crystal; symmetry; system; theory; result
Sc2Ni6Si (0001); P-3m1, #164; film thickness 10.6 Å; DFT-PBEsol; density of states within about 0.2 eV of the Fermi energy 0.461 states/eV per atom
Mn2ZrGe2; -; (100)-oriented film, ≈8-Å-thick layer with the outermost Mn substituted by Fe, indices in the ordered crystal's lattice basis; DFT-PBEsol; "density of states within about 0.2 eV of the Fermi energy 0.774 states/eV per atom; spin polarisation in the vicinity of the Fermi level -14.95 %; maximum atom-resolved spin moment 2.035 μB"
LiVTiSe4 (0 1 0); Cm, #8; film thickness 5.2 Å; DFT-PBEsol; "density of states within about 0.2 eV of the Fermi energy 0.268 states/eV per atom; spin polarisation in the vicinity of the Fermi level 52.95 %; maximum atom-resolved spin moment 1.379 μB"
Hf2In5; -; (100)-oriented film, t ≈ 10 Å, outermost In atoms replaced with Mg; DFT-HSE06; density of states within about 0.2 eV of the Fermi energy 0.718 states/eV per atom